Computed values

Crystal; Space group; Case; Theory; Result
Cu2CdSiTe2Se2; Fmm2; -; phonons at Γ and the response to a field (r2SCAN); "static permittivity, as AMSET was given it 12.3; polar phonon's effective energy 20 meV"
hafnium rhodium germanide (HfRhGe); #62; -; the bands' velocities (r2SCAN, with PBEsol's spin-orbit correction); plasma energy in r2SCAN 2.93 eV
alpha-Bi2O2(SeO3); #39; -; r2SCAN, static, by perturbation theory; "largest static d for like polarisations 2.09 pm/V; powder-averaged static d 1.23 pm/V"
lithium vanadium fluoride (Li2VF5); #15; -; Boltzmann equation in the hybrid HSE06; mean width of the phonons, as a share of their frequency, at 300 K by the Boltzmann equation in HSE06 11.21 %
MgZnS2; I-42d; temperature: 600, bands: hse06, carriers: holes, doping: 19; r2SCAN's bands fitted to HSE06's (with spin-orbit coupling); band gap of the bands used, in HSE06 with spin-orbit coupling 3.96 eV
Ta-Mo compound Ta3Mo; #225; -; r2SCAN; "shear modulus 64 GPa; Young's modulus 175 GPa"
BiMnS2Cl; Pnma; -; Boltzmann equation in r2SCAN; "share of the lattice thermal conductivity that is tunnelling between modes at 300 K by the Boltzmann equation in r2SCAN 15.94 %; mean width of the phonons, as a share of their frequency, in r2SCAN at 300 K 4.7 %"
La2ZnNiO6; R-3; compare: mixture; RPBE; "volume in RPBE 12.25 Å³ per atom; formation energy in RPBE -2.059 eV per atom"